At the r2SCAN level, Ga4Ba9 [#87] shows a lattice constant a of 13.67 Å, a lattice constant c of 5.759 Å, a D_calc of 4.676 g/cm^3, a mean NN distance of 3.445 Å and a shortest interatomic distance d_min of 3.389 Å. At the B1WC level, ScGe2TaO8 [#119] shows a theoretical largest spacing between adjacent energy levels near the Fermi level of 5.316 eV and a theoretical energy separation between the highest filled and lowest empty states of 5.316 eV.